compound & symmetry & method & remark & result \\
\hline
Tl2HgSnTe4 & I-42m, No. 121 & r²SCAN+rVV10 and r²SCAN & - & largest shear thickness coupling k2 0.6 %; largest clamped film e31f 0.17 C/m²; largest harvesting figure 0.11 GPa \\
CuInSeS & Cc & r²SCAN + spin-orbit coupling & The undoped crystal's own electrons and holes change the coefficient by 10 μV/K or more up to 10¹⁸ per cm³ at 300 K, up to 10¹⁹ at 600 K and up to 10²⁰ at 900 K, and the second set's often at heavier doping and lower temperature too. Those values, of which some even have their sign reversed, hang on the gap, and on giving electrons and holes the same relaxation time. r2SCAN usually makes a gap too narrow. HSE06 gives these bands a gap of 1.00 eV & undoped carriers of each sign (300 K) 4.2e+16 per cm³; undoped carriers of each sign (600 K) 1.5e+18 per cm³; undoped carriers of each sign (900 K) 6.7e+18 per cm³ \\